| formula | case | functional | atomic p spin population ρ<sub>p</sub> (PAW sphere) [electrons] |
|---|---|---|---|
| theta-alumina | substitutional Hf impurity at the Al site next to the H interstitial, charge -1, spin 1/2, on the Al site with 6 O at a mean 1.93 Å, about Cs symmetry, nucleus: O with 3 Al at 1.86 to 1.94 Å and 1 Hf at 2.10 Å, 2.1 Å from the atom with the most spin | HSE06 | 0.039 |